Calculated properties

Task: estimate the r²SCAN result for NaBiSO [I4<sub>1</sub>md, #109] (remark: doubtful: the cell and its end members may not have kept one structure).
Answer: NaBiS<sub>2</sub>–NaBiO<sub>2</sub> mixing energy (I41/amd endmembers as reference) 133.2 meV per atom